Computed values

Compound	System	Functional	Remark	¹⁷O quadrupole coupling constant (C_Q) [MHz]
amorphous In-Ga-Zn oxide (In:Ga:Zn = 3:1:1)	O atom (bonded to 1 In and 2 Ga; 3.45 Å from the defect) at an O vacancy (charge +2; the missing O was bonded to 2 In, 1 Ga and 1 Zn; nearest metals Zn at 2.3 Å, In at 2.5 Å, In at 2.7 Å, Ga at 2.9 Å and In at 3.1 Å)	HSE06 on r²SCAN geometries	such values missed their lab check; a learned potential made the glass	5.73